Computed values

At the HSE06@PBE level, orthorhombic KLiAu2S2(010) surface in Amm2, orthorhombic (8.8 Å thick film) (remark: doubtful: the cells may differ in a second way, such as a distortion that only some of them made, so their differences needn't come from the stated change) shows an E_vac − E_VBM of 5.26 eV.
According to PBEsol, the (110) surface of BTaO4 in I41/amd (8.8 Å film) has an E_vac − E_VBM of 8.01 eV.
According to LDA, a sheet of Mo4SeS3Te4 (remark: doubtful) has an E_vac − E_VBM of 5.94 eV.
At the PBE level, the (010) surface of HfZrO4 in Pmmn (5.4 Å film) shows an E_vac − E_VBM of 4.86 eV.
At the PBEsol level, the (11-20) surface of InAlN2 in P3m1 (9.9 Å film) shows an E_vac − E_VBM of 5.37 eV.
At the HSE06 level, In on the Mn site (InMn) in a sheet of MnNiCl4 (16.7% In doping) shows an E_vac − E_VBM of 4.29 eV.
At the r²SCAN+rVV10 level, a freestanding sheet of orthorhombic boron nitride in Fmm2, orthorhombic (4L) shows an E_vac − E_VBM of 5.92 eV.
At the vdW-DF2 level, a freestanding sheet of orthorhombic silicon diphosphide in Pbam, orthorhombic (3L) shows an E_vac − E_VBM of 5.24 eV.
At the PBE level, tetragonal hafnium dioxide(100) surface (10.8 Å thick film) shows an E_vac − E_VBM of 5.86 eV.
At the HSE06 level, a freestanding sheet of 2H-tin(IV) sulfide in P-3m1, trigonal (3L) shows an E_vac − E_VBM of 7.24 eV. As measured, SnS2 (P-3m1) has an ionisation energy of 6.44 eV (single crystal, 300 K, slight surface contamination, possible band bending, XPS).
According to HSE06@PBE, monoclinic lanthanum lutetium oxide(010) surface in P21/m, monoclinic (5.6 Å thick film) has an E_vac − E_VBM of 5.11 eV.
According to LDA, a sheet of InGaSeTe in Cm (1 layer) (remark: doubtful) has an E_vac − E_VBM of 5.49 eV.
At the PBE level, rhombohedral MgCd3S2Te2(11-20) surface in R3m, rhombohedral (6.5 Å thick film) shows an E_vac − E_VBM of 5.52 eV.
According to LDA, monoclinic ordered In0.25Al0.75As(010) surface in Cm, monoclinic (6.1 Å thick film) has an E_vac − E_VBM of 5.36 eV.
At the r2SCAN level, a freestanding sheet of monoclinic Hf2ZrS6 in C2/m, monoclinic (2L) shows an E_vac − E_VBM of 6.66 eV.
At the PBEsol+D3(BJ) level, CuPt-ordered GaP0.5As0.5(11-20) surface in R3m, rhombohedral (5.9 Å thick film) shows an E_vac − E_VBM of 5.22 eV.
According to r2SCAN, rhombohedral LiGaAsI(11-20) surface in R3m, rhombohedral (6.2 Å thick film) has an E_vac − E_VBM of 5.21 eV.
At the PBE+D3(BJ) level, a sheet of InSbSe3 in R3m (2 layers) (remark: doubtful) shows an E_vac − E_VBM of 4.87 eV.
According to PBE, orthorhombic Cd3SSeTe(100) surface in Imm2, orthorhombic (8.9 Å thick film) has an E_vac − E_VBM of 5.44 eV.
According to PBEsol+D3(BJ), a freestanding sheet of rhombohedral ordered AlTe0.5Se0.5 in R3m, rhombohedral (1-layer slab) (remark: doubtful) has an E_vac − E_VBM of 5.36 eV.
At the PBEsol level, α-HAlO2(010) surface (4.3 Å thick film) shows an E_vac − E_VBM of 8.51 eV.
At the PBE level, a (110) slab of AGS (slab thickness of about 8 Å, indexed in the ordered cell, S atoms nearest the surface replaced with O) shows an E_vac − E_VBM of 5.59 eV.
According to PBE, tetragonal zirconium orthogermanate(100) surface in I-4m2, tetragonal (7.7 Å thick film) has an E_vac − E_VBM of 6.64 eV.
At the PBEsol+U level, orthorhombic ordered Hf0.5Ti0.5O2(100) surface in Pmn21, orthorhombic (5.8 Å thick film) shows an E_vac − E_VBM of 7.51 eV.